Computed values

When LuMnRh2 [Fm-3m] is calculated with r²SCAN, the volume is 16.2 Å³ per atom.
When a random alloy of ZnCr1.5Fe0.5O4 [Fd-3m] is calculated with r²SCAN+U, the volume is 10.4 Å³ per atom.
We ran r²SCAN on a random solid solution of Cu2Cd0.75Zn0.25GeS4 [Pmn21] and found that its volume is 19.5 Å³ per atom.
When a random alloy of Lu1.5Bi0.5Ru2O7 [Fd-3m] is calculated with r²SCAN, the volume is 11.8 Å³ per atom.
We ran r²SCAN on a random solid solution of (LaxLu1−x)2O3 (x = 0.625) [Ia-3] and found that its volume is 16.6 Å³ per atom.
We ran r²SCAN+U on MoSrO3 [P4/mmm] and found that its volume is 12.9 Å³ per atom.
We ran r²SCAN on a random solid solution of Pt3Ge0.25Al0.75 [I4/mcm] and found that its volume is 14.9 Å³ per atom.
When a random solid solution of CaxY1−xVO3 (x = 0.875) [Pnma] is calculated with r²SCAN+U, the volume is 10.8 Å³ per atom.
We ran r²SCAN+rVV10 on Ba2RhCu [P63/mmc] and found that its volume is 34.4 Å³ per atom.
When Ga2Te5 [Cc] is calculated with r²SCAN+rVV10, the volume is 32.4 Å³ per atom.
We ran r²SCAN+rVV10 on a random alloy of Pt0.619Hf0.381Se2 [P-3m1] and found that its volume is 23.5 Å³ per atom.
When a random solid solution of Zr5Ag0.714Al0.286Sb3 [P63/mcm] is calculated with r²SCAN, the volume is 21.4 Å³ per atom.
When AlHg2AgSe4 [I-42m] is calculated with r²SCAN+rVV10, the volume is 26.6 Å³ per atom.
When TiTeS [R-3m] is calculated with r²SCAN+rVV10, the volume is 23.7 Å³ per atom.
We ran r²SCAN on ScAcF6 [R-3] and found that its volume is 20.5 Å³ per atom.
When a random solid solution of Ge1−xSnx (x = 0.5) [Fd-3m] is calculated with r²SCAN, the volume is 28.7 Å³ per atom.